In4GaTe3Se2 (R-3m), (11-20) surface plane, 8.4-Å-thick slab | GGA-PBEsol | E_surf 0.31 J/m2
KLi2SbSe4 (I-42m), (100) surface plane, 10.5-Å-thick slab | mBEEF (remark: doubtful: it includes the strain energy of another functional's geometry) | E_surf 0.24 J/m2
Nb6Mo5Ge (Immm), (001) surface plane, 13.5-Å-thick slab | HSE03 (remark: doubtful: it includes the strain energy of another functional's geometry) | E_surf 3.04 J/m2
Sr2IrZn (R3m), (11-20) surface, 6.5 Å film | HSE (remark: doubtful: it includes the strain energy of another functional's geometry) | E_surf 0.72 J/m2
YCuP (I41md), (110) surface plane, 6.9-Å-thick slab | HSE (remark: doubtful: it includes the strain energy of another functional's geometry) | E_surf 1.36 J/m2
Tl2CO3 (C2/m), (001) surface, 19.2 Å film | TM (remark: doubtful: it includes the strain energy of another functional's geometry) | E_surf 0.16 J/m2
SrInClBr2 (P21/m), (010) surface plane, 9.4-Å-thick slab | HSE12+SOC (remark: doubtful: it includes the strain energy of another functional's geometry) | E_surf 0.16 J/m2
YCu3P2 (C2/m), (001) surface plane, 19.0-Å-thick slab | HSE (remark: doubtful: it includes the strain energy of another functional's geometry) | E_surf 0.96 J/m2
V3Cr2Ru (P4/mmm), (101) surface, 8.3 Å film | HSEsol (remark: doubtful: it includes the strain energy of another functional's geometry) | E_surf 3.68 J/m2
BaIrNiZn (R3m), (11-20) surface plane, 6.4-Å-thick slab | GGA-PBEsol (remark: doubtful: the cells may differ in a second way, such as a distortion that only some of them made, so their differences needn't come from the stated change) | E_surf 1.14 J/m2
BaAu3Si (I4mm), (100) surface plane, 7.0-Å-thick slab | r2SCAN+SOC (remark: doubtful: it includes the strain energy of another functional's geometry) | E_surf 0.74 J/m2
Ag2Au2AsF (Fdd2), (010) surface, 7.1 Å film | SevenNet-l3i5 (machine-learned potential) | E_surf -0.17 J/m2